First-principles data

1. Ga8La2Rh (P4/mmm): r2SCAN meta-GGA colour CIELAB (L*) 85, colour CIELAB (a*) -2, colour CIELAB (b*) 2, colour CIELAB (C*) 3
2. NaRh6Si4 (P-6m2): r2SCAN meta-GGA colour CIELAB (L*) 77, colour CIELAB (a*) -2, colour CIELAB (b*) 1, colour CIELAB (C*) 2
3. VMoRhPt (Pmmm): r2SCAN meta-GGA colour CIELAB (L*) 85, colour CIELAB (a*) 1, colour CIELAB (b*) 1, colour CIELAB (C*) 1
4. Sr2PdGa3 (Pmm2): r2SCAN meta-GGA colour CIELAB (L*) 82, colour CIELAB (a*) -5, colour CIELAB (b*) 13, colour CIELAB (C*) 14
5. MgRuRhSb (F-43m): r2SCAN meta-GGA colour CIELAB (L*) 77, colour CIELAB (a*) -4, colour CIELAB (b*) 10, colour CIELAB (C*) 11
6. Ir3Mg2Nb2 (R-3m): r2SCAN meta-GGA colour CIELAB (L*) 75, colour CIELAB (a*) 2, colour CIELAB (b*) 0.00, colour CIELAB (C*) 2
7. In3Zn (P4/mmm): r2SCAN meta-GGA colour CIELAB (L*) 97, colour CIELAB (a*) 0.00, colour CIELAB (b*) 0.00, colour CIELAB (C*) 0.00
8. AlMg2Zn3 (R-3m): r2SCAN meta-GGA colour CIELAB (L*) 91, colour CIELAB (a*) 0.00, colour CIELAB (b*) -1, colour CIELAB (C*) 1
9. Al20LuV2 (Fd-3m): r2SCAN meta-GGA colour CIELAB (L*) 85, colour CIELAB (a*) 0.00, colour CIELAB (b*) 2, colour CIELAB (C*) 2
10. CuMgPd (Cm): r2SCAN meta-GGA colour CIELAB (L*) 83, colour CIELAB (a*) 1, colour CIELAB (b*) 6, colour CIELAB (C*) 6
11. BiCuS (Pnma): r2SCAN meta-GGA colour CIELAB (L*) 72, colour CIELAB (a*) 0.00, colour CIELAB (b*) -1, colour CIELAB (C*) 1
12. LaMg8Ni4 (I4/mmm): r2SCAN meta-GGA colour CIELAB (L*) 80, colour CIELAB (a*) 0.00, colour CIELAB (b*) -6, colour CIELAB (C*) 6
13. CuNbPt2 (P4/mmm): r2SCAN meta-GGA colour CIELAB (L*) 82, colour CIELAB (a*) 2, colour CIELAB (b*) 4, colour CIELAB (C*) 4
14. In3Pd2 (P-3m1): r2SCAN meta-GGA colour CIELAB (L*) 81, colour CIELAB (a*) 0.00, colour CIELAB (b*) 4, colour CIELAB (C*) 4
15. MgHfFe4 (F-43m): r2SCAN meta-GGA colour CIELAB (L*) 79, colour CIELAB (a*) -1, colour CIELAB (b*) 7, colour CIELAB (C*) 8
16. Ir2MgZn6 (R-3m): r2SCAN meta-GGA colour CIELAB (L*) 72, colour CIELAB (a*) 7, colour CIELAB (b*) 2, colour CIELAB (C*) 7
17. InMg2Sc (P4/mmm): r2SCAN meta-GGA colour CIELAB (L*) 78, colour CIELAB (a*) 1, colour CIELAB (b*) 8, colour CIELAB (C*) 8
18. Hf4Rh7Si6 (Im-3m): r2SCAN meta-GGA colour CIELAB (L*) 77, colour CIELAB (a*) 6, colour CIELAB (b*) -1, colour CIELAB (C*) 6
19. Ir5Mg (R32): r2SCAN meta-GGA colour CIELAB (L*) 84, colour CIELAB (a*) -1, colour CIELAB (b*) 0.00, colour CIELAB (C*) 1
20. Bi2Te (P-3m1): r²SCAN+rVV10 colour CIELAB (L*) 88, colour CIELAB (a*) -3, colour CIELAB (b*) -3, colour CIELAB (C*) 4
21. Cu4MgMn (F-43m): r2SCAN meta-GGA colour CIELAB (L*) 84, colour CIELAB (a*) 4, colour CIELAB (b*) 1, colour CIELAB (C*) 4
22. HfZrBiAs (P63mc): r2SCAN meta-GGA colour CIELAB (L*) 73, colour CIELAB (a*) 3, colour CIELAB (b*) -4, colour CIELAB (C*) 5
23. Co3Si (Fm-3m): r2SCAN meta-GGA colour CIELAB (L*) 82, colour CIELAB (a*) -16, colour CIELAB (b*) 9, colour CIELAB (C*) 18
24. Ge3La2Pt (Fmmm): r2SCAN meta-GGA colour CIELAB (L*) 73, colour CIELAB (a*) 0.00, colour CIELAB (b*) 2, colour CIELAB (C*) 2